Simulation summary

compound & symmetry & case & functional & remark & result \\
\hline
exchange reaction IrCl(CO)$_3$(g) + SiH$_2$Cl$_2$(g) → IrH(CO)$_3$(g) + SiHCl$_3$(g) & - & - & CCSD(T)//ωB97X-D3(BJ) & not checked against measurements; its basis overbinds saddles with such heavy atoms, so the barrier is probably too low & transition-state enthalpy at 298 K (relative to the separated reactants, singlet path, step 2 of 2) 34.3 kJ/mol \\
the reaction SiH2Cl2* → SiHCl2* + H* on Si-terminated NbSi2(10-12) precovered with 6.5 Br per nm² & - & 1.53 nm² cell & harmonic transition-state theory on rev-vdW-DF2 & this method missed its lab check on clean surfaces' barriers; the surface itself rearranges; the layer rearranges into a higher form than its reference, and a lower one may exist & log10 of the backward rate constant in s⁻¹ (300 °C, per site at unit coverages) 7.2; log10 of the reaction probability per collision from the gas (300 °C, if the layer doesn't block it) -10.7 \\
wurtzite AlN & - & Sc atom occupying an Al lattice site next to a Ge atom occupying an Al lattice site, charge 0, spin 1/2, about C1 symmetry, nucleus: N with 2 Al at 1.84 to 1.86 Å, 1 Ge at 1.89 Å and 1 Sc at 2.08 Å, 1.89 Å from the atom with the most spin & HSE06 & this charge is never the stable one; the sign means little, as η is near 1 & quadrupole coupling eQVzz/h of ¹⁴N 1.91 MHz; field-gradient asymmetry η 0.94 \\
Bi-for-W substitution in amorphous W$_{50}$Si$_{20}$N$_{30}$ & - & avg. over sites & r2SCAN & not checked against measurements; a learned potential made the glass; other atoms move most in some hops; some hops differ from the host atom's; only 1 site gave a value; sites were chosen for an easy hop of the host's atom & activation energy of the vacancy hop relative to W's own (barrier difference less binding) -2.93 eV \\
addition of one C$_6$H$_4$O$_2$²⁻ to aqueous [Fe(C$_6$H$_4$O$_2$)$_2$(H$_2$O)$_2$]⁻, giving [Fe(C$_6$H$_4$O$_2$)$_3$]³⁻ with release of 2 H$_2$O & - & ligand, in any protonation state: catecholate & r²SCAN-D4/SMD//B3LYP-D4 with no outer waters & the same calculation in ωB97M-V/SMD missed its lab check; the method's mean absolute error on like measurements is 10.1 log units & log10 of the binding constant at 25 °C 18.9 \\
amorphous In-Ga-O with In:Ga = 1:1 & - & O atom (of a hydroxyl; neighbours Ga at 1.89 Å (which has 4 O), In at 2.16 Å (5 O), In at 2.61 Å (6 O); H at 1.040 Å; 1.04 Å from the defect) at interstitial H (charge +1; as a hydroxyl; nearest metals Ga at 2.4 Å, Ga at 2.7 Å, In at 2.8 Å, In at 2.8 Å and In at 2.8 Å) & HSE06 ΔSCF on r²SCAN geometries & a learned potential made the glass; without the cell's charged background, about 0.2 eV higher per unit of positive charge & core-level O 1s binding-energy shift (relative to its element's mean in the defect-free film) 1.59 eV \\
amorphous Ga-Zn-O with Ga:Zn = 1:1 & - & O atom (bonded to 1 Ga and 3 Zn; 3.15 Å from the defect) at an O vacancy (charge 0; the missing O was bonded to 3 Ga; nearest metals Ga at 1.5 Å, Ga at 1.9 Å, Ga at 2.1 Å, Zn at 3.2 Å and Zn at 3.6 Å) & r2SCAN & not checked against measurements; a learned potential made the glass; includes a lasting rearrangement of the glass; with the core hole its sign may differ & initial-state O 1s binding-energy shift (relative to its element's mean in the defect-free film) 0.36 eV; initial-state O 1s binding-energy shift (relative to the same atom without the defect) -0.18 eV \\
vitreous InGaZnO$_4$ & - & reaction In-O + H2 → In-H + H-O of one molecule with one In-O bond, single representative site, r(In–O) = 2.19 Å, 6 O on the attacked In, 4 In on the leaving O, angles to the bond 108°/112°/139° & r²SCAN+rVV10 & this method missed its lab check on reaction energies; a learned potential made the glass; other bonds change too; the search is unsure in glasses with a metal; reducing the cations instead may be far more favourable & free energy of reaction (each gas at 1 bar, 25 °C) 1.83 eV; free energy of reaction (each gas at 1 bar, 400 °C) 2.33 eV; free energy of reaction (each gas at 1 bar, 900 °C) 3.01 eV \\
vitreous TeO$_2$ & - & reaction Te-O + H2O → Te-OH + H-O of one molecule with one Te-O bond, single typical site: bond length 1.86 Å, Te under attack with 4 O neighbors, departing O with 2 Te neighbors and a bond angle of 156° & r²SCAN on r²SCAN+rVV10 geometries & the same calculation in r2SCAN+rVV10 missed its lab check on reaction energies; a learned potential made the glass & reaction energy (from the free gas and the empty glass, negative if favourable) 0.43 eV \\
cleavage of the Si–O bond by aqueous F⁻ in the Si(OH)$_2$F-OSi(OH)$_3$ cluster model of SiO$_2$ & - & with 6 extra explicit water molecules and 1 M etchant, via an associative route & B3LYP-D4/C-PCM & this method missed its lab check & Gibbs energy rise at 25 °C (between the two points that set ωB97M-V's barrier) 60.5 kJ/mol \\
a shorted capacitor of tetragonal (P4mm) PbZr0.5Ti0.5O3 (001) between Ni-ended NiAl(001) electrodes & - & 16 cation planes thick, ending in (Zr,Ti)O2 below and PbO above, ordered alloy, CsCl-type NiAl strained to fit the film, abrupt single-domain model, at the bottom electrode & spin-polarized r²SCAN+rVV10 on geometries relaxed without spin & the same calculation in r2SCAN+rVV10 missed its lab check; carriers spilled into the film in r2SCAN+rVV10, so barriers and fields reflect a pinned band edge, not the interface; includes any change in the interface's bonding & change in the electron barrier on polarization switching (pointing away from the electrode minus toward it) 1.52 eV \\
amorphous 4:2:3 indium-gallium-zinc oxide & - & In atom (neighbours O at 2.06, 2.10, 2.11, 2.11 and 2.28 Å; nearest metal Zn at 2.99 Å; 2.26 Å from the defect) at an O vacancy (charge +2; the missing O was bonded to 4 In; nearest metals In at 2.3 Å, In at 2.5 Å, In at 2.6 Å, Zn at 3.2 Å and In at 3.4 Å) & r²SCAN ΔSCF & not checked against measurements; a learned potential made the glass; without the cell's charged background, about 0.2 eV higher per unit of positive charge & core-level In 3d binding-energy shift (relative to its element's mean in the defect-free film) -0.07 eV \\
HCO adsorbed on Ru(0001) precovered with 1.3 hfac per nm² & - & 1.59 nm² cell, hfac: hexafluoroacetylacetonate & r²SCAN+rVV10//rev-vdW-DF2 & the same calculation in rev-vdW-DF2 missed its lab check on clean surfaces; an adsorbed state may be short-lived; the clean surface's cell may differ in width & change in adsorption energy from the clean surface (positive if weaker) 0.00 eV \\
zinc blende GaN with Zn on 16.7% of the cation sites and Sn on 16.7% of the cation sites & - & stress-free, one quasi-random Ga32Zn8Sn8N48 cell & LDA & not checked against measurements & lattice constant a 4.541 Å \\
antipolar Pbca ZrO$_2$ (100) slab in vacuum (6 cation layers) & - & hkl in the 10.1 × 5.3 × 5.1 Å cell setting, NH-for-O substitution at 2 per 27 Å² on each face & HSE06 on r²SCAN+rVV10 geometries & not checked against measurements; the bare film is only metastable; sensitive to the arrangement of H & change in ionisation energy from the bare film (from the bulk band edge, mean of both faces) -1.54 eV \\
amorphous 2:1:3 indium-gallium-zinc oxide & - & O atom (bonded to 2 In, 1 Ga and 1 Zn; 3.24 Å from the defect) at interstitial H (charge -1; as a hydroxyl; nearest metals Zn at 2.4 Å, Ga at 2.5 Å, Ga at 2.5 Å, Ga at 2.6 Å and Zn at 3.3 Å) & r2SCAN & not checked against measurements; a learned potential made the glass; metals trap two of the electrons, and in HSE06 such forms are almost never as stable as charge +1; includes a lasting rearrangement of the glass; without the cell's charged background, about 0.2 eV higher per unit of positive charge; with the core hole its sign may differ & initial-state O 1s binding-energy shift (relative to its element's mean in the defect-free film) -0.11 eV; initial-state O 1s binding-energy shift (relative to the same atom without the defect) 0.39 eV \\
aqueous [Co(C3H2O4)2(H2O)2]⁻ & - & octahedral, singlet, ligand bound by 4 carboxyl O; ligand, in any protonation state: malonate & ωB97M-V/SMD//B3LYP-D4 with no outer waters & - & HOMO energy -10.039 eV; LUMO energy (may be a diffuse state) -0.067 eV; continuum solvation energy -364.7 kJ/mol; dipole moment (about the center of mass) 15.15 D \\
iridium grain-boundary diffusion along the CSL Σ5 (310)[001] symmetric tilt boundary in face-centred cubic rhodium & - & - & r2SCAN & this method missed its lab check & migration barrier of the Ir interstitial or interstitialcy (along [001]) 0.42 eV \\
clean Ti(0001) & - & ordered monolayer of the thiol C6H6S (R-SH → RS* + ½ H2, R = phenyl), Γ = 3.85 molecules nm⁻², 2/cell & optB88-vdW on rev-vdW-DF2 geometries & not checked against measurements; r2SCAN+rVV10's magnetism here may be an artefact; noisy by about 0.05 eV & work function of the uncoated surface 4.58 eV \\
monoclinic Ga$_2$O$_3$ & - & P atom occupying an O lattice site, oxygen site having 4 gallium neighbours, mean distance 2.01 Å, excess of spin-up over spin-down worth 1 μB at charge +4 and 0 μB at charge +3 & r2SCAN & it has rearranged away from the named sites; one charge is never the lowest (negative U); the same atoms are lower as another defect; an unsure charge correction; this method missed its lab check & transition level above valence band (+4/+3) 0.74 eV; transition level below conduction band (+4/+3) 2.28 eV \\
α-cristobalite SiO$_2$(101) at a hydroxyl coverage of 4.9 nm⁻² (one OH per silanol Si) & - & reaction O-H* + [Cu(iPr-amd)]2 → O-Cu2(iPr-amd)* + HiPr-amd (first ligand exchange; iPr-amd = N,N'-diisopropylacetamidinato), 1.63 nm² supercell & transition-state theory on HSE06-D3(BJ)//r²SCAN+rVV10 & r2SCAN+rVV10 missed its lab check on barriers; the products lie above the transition state & log10 of the rate constant of crossing the barrier in s⁻¹ (from the adsorbed state, 100 °C) 6.4; log10 of the rate constant of crossing the barrier in s⁻¹ (from the adsorbed state, 200 °C) 7.7; log10 of the rate constant of crossing the barrier in s⁻¹ (from the adsorbed state, 300 °C) 8.5; log10 of the rate constant of crossing the barrier in s⁻¹ (from the adsorbed state, 400 °C) 9.0 \\
fluorine-terminated silicon (110) with one Si-F bond per top-layer atom & - & etch step (*Si)(*SiF)SiF2 + HCl(g) → (*Si)SiClF2 + *SiHF (HCl breaking the Si-Si chain bond; once the site has reacted with 1 F2), 1.25 nm² surface cell & r²SCAN+rVV10 & - & zero-point correction to the activation barrier (from the adsorbed state) -0.05 eV; zero-point correction to the transition-state energy (relative to the separated reactants) -0.01 eV; zero-point correction to the adsorption energy before reaction 0.04 eV; zero-point correction to the reaction energy (from the separated reactants to the product) 0.10 eV \\
wurtzite ZnO & P63mc & P on O's site, net spin 1 μB at charge +6 and 0 μB at charge +5 & HISS & it has rearranged away from the named sites; the same atoms are lower as another defect; an unsure charge correction; such values missed their lab check & relaxation energy (charge +6, from the geometry of charge +5) 1.28 eV; Huang Rhys factor (charge +6, from the geometry of charge +5) 80; effective phonon energy (charge +6, along the +6/+5 configuration coordinate) 14 meV; relaxation energy (charge +5, from the geometry of charge +6) 1.10 eV; Huang Rhys factor (charge +5, from the geometry of charge +6) 72; effective phonon energy (charge +5, along the +6/+5 configuration coordinate) 13 meV \\
the reaction Cu(dmap)2* → Cu(dmap)* + dmap* on Al-terminated θ-CuAl2(001) precovered with 16.4 H per nm² & - & 1.83 nm² cell, dmap: 1-dimethylamino-2-propoxide & harmonic transition-state theory on r²SCAN+rVV10//rev-vdW-DF2 & the same calculation in rev-vdW-DF2 missed its lab check on clean surfaces' barriers; the surface itself rearranges; the layer rearranges into a higher form than its reference, and a lower one may exist; may include a further rebuilding of the surface; may be too fast, as any rise to the separated fragments isn't counted & log10 of the reaction probability per collision from the gas (300 °C, if the layer doesn't block it) 0.0 \\